Computed values

- Sn3Ge2SiN8 in #6, +2% equibiaxial strain in (001): DFT (r2SCAN) average volume per atom 14.4 Å³/atom